Computed values

* Ba$_{2}$CaNbO$_{6}$ (C2/m): MACE-MPA-0 (machine-learned potential) softest optical mode frequency at q = 0 (negative if unstable) 22.35 cm⁻¹
* Hf$_{6}$NbC$_{4}$N$_{3}$ (Cm), neutral nitrogen vacancy defect (Vac$_{N}$) (site 2 of 3), periodic cell with 42 atoms: GGA-PBEsol average outward displacement of the defect's nearest neighbors 0.014 Å, maximum atomic displacement in the host lattice 0.050 Å
* In$_{5}$Ga$_{3}$Se$_{5}$S$_{3}$ (P3m1), sulfur-site nitrogen (N$_{S}$) (site 1 of 3), 1 of 9 replaced: SevenNet-l3i5+D3(BJ) (machine-learned potential) substitution energy E$_{sub}$ 2.42 eV
* Ag$_{5}$Cu$_{4}$ (I4mm), neutral silver vacancy defect (Vac$_{Ag}$) (site 1 of 5), periodic cell with 36 atoms: HSE12 mean density of states in a window of roughly ±0.4 eV centred on E$_{F}$ 0.221 states/eV per atom
* Y5GeTe4 (I4/m), (001) surface, 9.0 Å film: HSE06 calculated band-gap energy 0.00 eV
* Li2PdI6 (P-31m), sheet, 2 layers: rev-vdW-DF2 ionisation energy 6.27 eV
* orthorhombic cadmium orthostannate, tin-site gold (Au$_{Sn}$), 1 of 4 replaced: r²SCAN unit-cell edge length a 5.606 Å, lattice constant b 9.853 Å, c 3.216 Å, mean distance between the dopant and its 6 nearest neighbours 2.106 Å, change in average atomic volume 0.037 %
* Nb$_{2}$W$_{5}$C$_{2}$N$_{5}$ (P-6m2), nitrogen-site phosphorus (P$_{N}$) (site 3 of 3), 6.67% P doping: r²SCAN unit-cell edge length a 2.929 Å, c 20.10 Å, mean distance between the dopant and its 6 nearest neighbours 2.337 Å, change in average atomic volume 2.032 %
* Pt$_{3}$Al (P4/mbm), platinum-site lutetium (Lu$_{Pt}$) (site 2 of 3), 1 of 24 replaced: r²SCAN unit-cell edge length a 5.484 Å, c 7.995 Å, mean distance between the dopant and its 13 nearest neighbours 2.883 Å, change in average atomic volume 1.935 %
* PtAu$_{3}$ (R-3m), (11-20)-oriented surface, d$_{slab}$ = 4.3 Å: r²SCAN E$_{vac}$ − E$_{F}$ 5.04 eV
* CoCrO4 (Cmcm), (110) surface, 4.5 Å film: HSE06 calculated band-gap energy 3.14 eV
* cuprous hexafluoroantimonate (Fm-3m), antimony-site germanium (Ge$_{Sb}$), 1 of 4 replaced: PBEsol+DMFT largest lasting magnetic moment of any d shell in the paramagnetic regime 0.923 Bohr magnetons, largest instantaneous d-electron local moment 0.995 Bohr magnetons
* lanthanum orthoantimonate (I4$_{1}$/a), (001)-oriented surface, d$_{slab}$ = 5.8 Å: HSE06 calculated direct band gap 4.668 eV
* SrMnNiAs$_{2}$ (I-4m2): r²SCAN magnetic moment 0.61 Bohr magnetons per atom
* HfCoSi (Pnma), neutral silicon self-interstitial (Si$_{i}$), periodic cell with 24 atoms: r²SCAN mean density of states in a window of roughly ±0.4 eV centred on E$_{F}$ 0.458 states/eV per atom
* La$_{3}$Al$_{2}$O$_{7}$ (I4/mmm), aluminum-site indium (In$_{Al}$), 1 of 8 replaced: HSE06 mean density of states in a window of roughly ±0.4 eV centred on E$_{F}$ 0.058 states/eV per atom